{"formula": "ε-Ti2N", "sg": "P42/mnm", "case": "-3% biaxial strain in the (110) plane", "xc": "HSE06", "calculated band gap [eV]": 0.00}
{"formula": "chalcopyrite InCuTe2", "xc": "PBEsol", "lowest optical phonon at the zone centre (negative if imaginary) [cm⁻¹]": 48.09}
{"formula": "CuSn2GaO4", "sg": "C2/m", "case": "+2% uniaxial strain along [001]", "xc": "PBEsol+U", "calculated band gap [eV]": 1.22}
{"formula": "Ga2Rb2SiGe", "sg": "P-6m2", "xc": "r2SCAN", "remark": "doubtful: the gap is so narrow that the bands may be inverted", "electron effective mass [m_e]": 0.25}
{"formula": "NbAlMg2O6", "sg": "I4/m", "xc": "MACE-MPA-0 (machine-learned potential)", "remark": "without LO-TO splitting", "highest zone-center phonon [cm-1]": 892}
{"formula": "PbCaSO6", "sg": "P312", "xc": "HISS+SOC", "lowest optical phonon at the zone centre (negative if imaginary) [cm⁻¹]": 83.70}
{"formula": "TaZrHfN3", "sg": "C2/c", "xc": "PBEsol", "volume [Å³/atom]": 11.2}
{"formula": "Tl2AgRbBrCl3", "sg": "Pm", "xc": "EV93", "calculated band gap [eV]": 3.01}
{"formula": "Ga4Se3S", "sg": "P63mc", "case": "+2.4% biaxial strain in the (0001) plane, other dimensions held", "xc": "rVV10", "calculated smallest direct gap [eV]": 0.249}
{"formula": "Al2InP2N", "sg": "Imm2", "xc": "MN15-L", "electron effective mass [m_e]": 0.21}
{"formula": "FeMnSe2", "sg": "P-4m2", "case": "on the lattice of MnFeS2", "xc": "rVV10+SOC", "remark": "doubtful", "magnetic moment [μB/atom]": 0.25}
{"formula": "ZrSc2O", "sg": "Cmmm", "xc": "BEEF-vdW", "density of states within about 0.2 eV of the Fermi level [states/eV per atom]": 0.981, "mean Fermi velocity [10⁵ m/s]": 2.797}
{"formula": "AuIn2ScO6", "sg": "P-1", "xc": "HSE06", "volume [Å³/atom]": 12.0}
{"formula": "Pb2SeS3", "sg": "Pm", "xc": "SG4", "formation energy [eV/atom]": -0.22}
{"formula": "GaHfSc2C", "sg": "P4/mmm", "xc": "PBEsol", "formation energy [eV/atom]": -0.68}
{"formula": "TiLi2K2Se4", "sg": "C222", "xc": "HSE06", "formation energy [eV/atom]": -1.41}
{"formula": "MoReB2", "sg": "Amm2", "xc": "PBEsol", "formation energy [eV/atom]": -0.35}
{"formula": "ZnMg5O6", "sg": "P4/mmm", "case": "+1% biaxial strain in the (001) plane", "xc": "r2SCAN", "volume [Å³/atom]": 9.5}
{"formula": "In2MgSe2Te2", "sg": "C2", "xc": "HSE06", "calculated band gap [eV]": 1.87}
{"formula": "PuCs2Cl6", "sg": "P-3m1", "xc": "PBE0", "magnetic moment [μB/atom]": 0.44}
{"formula": "In2YCsI4Br2", "sg": "P1", "case": "+2% uniaxial strain along [001]", "xc": "r²SCAN0", "calculated band gap [eV]": 3.82}
{"formula": "CaBaSeS", "sg": "P1", "xc": "r2SCAN", "calculated band gap [eV]": 2.34}
{"formula": "Sc2SnSb", "sg": "R-3m", "xc": "r2SCAN", "lowest optical phonon at the zone centre (negative if imaginary) [cm⁻¹]": 108.1}
{"formula": "Bi2SrBaO2Te3", "sg": "Cm", "xc": "r2SCAN", "remark": "doubtful", "hole mass (harmonic mean over directions) [m_e]": 0.302}
{"formula": "SrPbN2", "sg": "I-42d", "xc": "GLLB-SC", "hole mass (harmonic mean over directions) [m_e]": 0.917}
{"formula": "AlGaInSb3", "sg": "Cc", "xc": "r²SCAN+D4", "calculated smallest direct gap [eV]": 0.728}
{"formula": "Y2C3N6", "sg": "C2/m", "xc": "HSE06", "calculated band gap [eV]": 3.57}
{"formula": "Cu2HgPbS2Te2", "sg": "Fmm2", "xc": "LDA", "volume [Å³/atom]": 25.1}
{"formula": "CsRb3K2As2", "sg": "P3m1", "case": "at 1 GPa", "xc": "r2SCAN", "remark": "without LO-TO splitting", "highest zone-center phonon [cm-1]": 141}
{"formula": "Ir4NbMg3", "sg": "P4/mmm", "xc": "r2SCAN", "resistivity from phonons at 300 K (in the basal plane) [μΩ cm]": 6.121, "resistivity from phonons at 300 K (along c) [μΩ cm]": 3.647, "electron-phonon coupling constant λ": 0.132, "electrons' mean free path at 300 K [nm]": 33.33}
{"formula": "SnTiO4", "sg": "I-4m2", "xc": "PET-OMat-S+D3(BJ) (machine-learned potential)", "energy of mixing from TiO2 and SnO2 in the I41/amd structure [meV/atom]": 47.90}
{"formula": "Ge2ZnS2Te", "sg": "P3m1", "xc": "r2SCAN", "remark": "doubtful: it relaxed to a cell whose proportions differ from the given one's by over 8%", "elastic Debye temperature [K]": 169.8}